compound	symmetry	method	bulk modulus [GPa]	experimental value
MnRuNi2Al4	P4/mmm	MACE-MPA-0 (machine-learned potential)	160	-
BaWO4 (barium tungstate)	I41/amd	DFT-HSE06	54	BaWO4 (I41/a): bulk modulus 57 GPa
LaAgZn2	Fm-3m	HSE12	63	-
CaGeAs2O8	C2/m	DFT-r2SCAN	78	-